We ran HSE12s on the tetragonal ScRuNiSi2(100) surface in I-4m2, tetragonal (d_slab = 9.6 Å) and found that its calculated band gap is 0.00 eV. When a (101) film of HfTiSi (about 10 Å thick (on the ordered crystal's own axes), with Zr for the outermost Ti) is calculated with hybrid DFT (HSE06), the calculated band gap is 0.00 eV.